Calculated properties

Zn6S2Se3Te in P3m1 by PBE (remark: doubtful: the gap is so narrow that the bands may be inverted) -> hole eff. mass (directional harmonic avg.) 0.249 m₀
SnCdP2 in No. 160, [0001] axis strained uniaxially by +1.5% by PBEsol -> average strain perpendicular to the loading direction -0.336 %